First-principles data

compound	symmetry	system	functional	remark	result
FeI3	R-3	on the lattice of RuI3	rVV10	-	D(E) averaged from about 0.2 eV below to about 0.2 eV above E_F 1.504 states/eV per atom; spin polarization near the Fermi level -15.69 %; largest single-site spin moment (m_max) 3.432 μB
Y₂TaNbSn₂	P-4m2	+4.5% shear strain between [110] and [001]	HISS	-	D(E) averaged from about 0.2 eV below to about 0.2 eV above E_F 0.800 states/eV per atom; E(ε) − E(0) 8.477 meV/atom; shear stress τ 2.541 GPa
SrPdAgAsSb	P4/nmm	-	r²SCAN	-	D(E) averaged from about 0.2 eV below to about 0.2 eV above E_F 0.413 states/eV per atom
Mg₃Pd₄Al₂	P-3m1	-	GGA-PBEsol	-	D(E) averaged from about 0.2 eV below to about 0.2 eV above E_F 0.361 states/eV per atom
Ni₂CuSn	P4/mmm	-	HSE06	-	D(E) averaged from about 0.2 eV below to about 0.2 eV above E_F 0.358 states/eV per atom; Fermi-surface average of v_F 6.582 10⁵ m/s; Hill-averaged shear modulus G_H 62.84 GPa; Young's modulus (Voigt–Reuss–Hill average) 166.5 GPa; second-order elastic constant C11 218.5 GPa; second-order elastic constant C12 114.6 GPa
Zr4C2SO	R-3m	-	GGA-PBEsol	-	D(E) averaged from about 0.2 eV below to about 0.2 eV above E_F 0.267 states/eV per atom
NiAu₂AgIn₂	R3m	-	HSE06	-	D(E) averaged from about 0.2 eV below to about 0.2 eV above E_F 0.399 states/eV per atom
Sc2Ir3PdSi4	P-4m2	-	LDA+U+SOC	-	D(E) averaged from about 0.2 eV below to about 0.2 eV above E_F 0.429 states/eV per atom
CaCoPd₂Ga₄	R-3m	on the lattice of CaCoNi2Ga4	GGA-PBEsol	-	D(E) averaged from about 0.2 eV below to about 0.2 eV above E_F 0.487 states/eV per atom
Mg₆BiSbN	F-43m	+3% biaxial strain in the (001) plane, other dimensions held	HSE06	-	D(E) averaged from about 0.2 eV below to about 0.2 eV above E_F 0.316 states/eV per atom
W6PtAl	Pm-3	-	HSE06	doubtful	D(E) averaged from about 0.2 eV below to about 0.2 eV above E_F 0.239 states/eV per atom
PuRh₃	Pm-3m	-	r2SCAN+SOC	-	D(E) averaged from about 0.2 eV below to about 0.2 eV above E_F 2.673 states/eV per atom; Fermi-surface average of v_F 1.232 10⁵ m/s
AuAl	P2₁/m	+0.5% uniaxial strain along [001]	r2SCAN+rVV10	-	D(E) averaged from about 0.2 eV below to about 0.2 eV above E_F 0.218 states/eV per atom
NpAsTe	P4/nmm	+2% uniaxial strain along [001]	HSE06	-	D(E) averaged from about 0.2 eV below to about 0.2 eV above E_F 0.661 states/eV per atom; spin polarization near the Fermi level 79.29 %; largest single-site spin moment (m_max) 3.348 μB
CoPtAl₂	P2₁	+1.5% uniaxial strain along [100]	HSE06	-	D(E) averaged from about 0.2 eV below to about 0.2 eV above E_F 0.167 states/eV per atom; spin polarization near the Fermi level -41.52 %; largest single-site spin moment (m_max) 1.540 μB
Ta₂Co₃Ir	R-3m	-	MS-B86bl	-	D(E) averaged from about 0.2 eV below to about 0.2 eV above E_F 0.959 states/eV per atom; spin polarization near the Fermi level 2.48 %; largest single-site spin moment (m_max) 1.178 μB
Sc₃Cu₄	I4/mmm	-0.8% biaxial strain in the (001) plane	HSE06	-	D(E) averaged from about 0.2 eV below to about 0.2 eV above E_F 0.389 states/eV per atom; spin polarization near the Fermi level 21.31 %; largest single-site spin moment (m_max) 0.342 μB; E(ε) − E(0) 0.791 meV/atom; avg. in-plane stress (+ = tension) -1.034 GPa
Ru₇Rh₂Ni	P3m1	-4.5% biaxial strain in the (0001) plane, other dimensions held	MS-B86bl	-	D(E) averaged from about 0.2 eV below to about 0.2 eV above E_F 0.838 states/eV per atom
CeCoGeH	P4/nmm	-2.4% biaxial strain in the (110) plane	LDA	doubtful: the average over energy may be far from the value at the Fermi level itself, and can even change the other way	D(E) averaged from about 0.2 eV below to about 0.2 eV above E_F 1.278 states/eV per atom
TiPt₃Ag₂	Cmmm	-	WC	-	D(E) averaged from about 0.2 eV below to about 0.2 eV above E_F 0.443 states/eV per atom
Ta₂Co₂SiGe	Pm	-	GGA-PBEsol	-	D(E) averaged from about 0.2 eV below to about 0.2 eV above E_F 0.756 states/eV per atom
Fe₃Al₂Sn	P-3m1	-	WC	-	D(E) averaged from about 0.2 eV below to about 0.2 eV above E_F 1.045 states/eV per atom; spin polarization near the Fermi level -47.32 %; largest single-site spin moment (m_max) 0.393 μB
Sc₄CAs₂	I4/mmm	on the lattice of Sc4CSb2	r2SCAN+SOC	-	D(E) averaged from about 0.2 eV below to about 0.2 eV above E_F 0.912 states/eV per atom
TiHfN₂	R-3m	at 8 GPa	GGA-PBEsol	-	D(E) averaged from about 0.2 eV below to about 0.2 eV above E_F 0.373 states/eV per atom; Fermi-surface average of v_F 6.899 10⁵ m/s
VS	Pnma	+1.6% uniaxial strain along [100], other dimensions held	LDA	-	D(E) averaged from about 0.2 eV below to about 0.2 eV above E_F 0.965 states/eV per atom
SrCaNb2O6	I-42m	-	r²SCAN	-	D(E) averaged from about 0.2 eV below to about 0.2 eV above E_F 0.282 states/eV per atom
Zr₄P₃O	Cmmm	+1.2% shear strain between [001] and [010]	MS-PBEl	-	D(E) averaged from about 0.2 eV below to about 0.2 eV above E_F 0.519 states/eV per atom; E(ε) − E(0) 0.375 meV/atom; shear stress τ 0.584 GPa
ScMnIr	Imma	-	r²SCAN	-	D(E) averaged from about 0.2 eV below to about 0.2 eV above E_F 0.664 states/eV per atom; largest single-site spin moment (m_max) 3.101 μB
In₂ZnSiO₄	C2/m	+4.5% biaxial strain in the (001) plane, other dimensions held	WC	-	D(E) averaged from about 0.2 eV below to about 0.2 eV above E_F 0.060 states/eV per atom
NbMn₂S₆	C2/m	-	GGA-PBEsol	-	D(E) averaged from about 0.2 eV below to about 0.2 eV above E_F 0.381 states/eV per atom; spin polarization near the Fermi level -72.14 %; largest single-site spin moment (m_max) 2.907 μB
Ba₂Pd₆GaAs	R-3m	-1.5% uniaxial strain along [0001], other dimensions held	r2SCAN+rVV10	doubtful: the average over energy may be far from the value at the Fermi level itself, and can even change the other way	D(E) averaged from about 0.2 eV below to about 0.2 eV above E_F 0.281 states/eV per atom
BaMn3O4	Cmmm	-	LDA	-	D(E) averaged from about 0.2 eV below to about 0.2 eV above E_F 0.475 states/eV per atom; spin polarization near the Fermi level -56.63 %; largest single-site spin moment (m_max) 3.755 μB